With PBEsol, we obtain for MgGeS3 (space group R-3, no. 148) a hole mass (harmonic mean over directions) of 0.657 m_e, a shear modulus (Hill average) of 33.69 GPa, a Young's modulus (Hill average) of 88.25 GPa, an elastic constant C11 of 136.1 GPa and an elastic constant C12 of 64.18 GPa.
With r2SCAN, we obtain for Cd2BeSeTe2 (space group I-4m2, no. 119) a hole mass (harmonic mean over directions) of 0.270 m_e.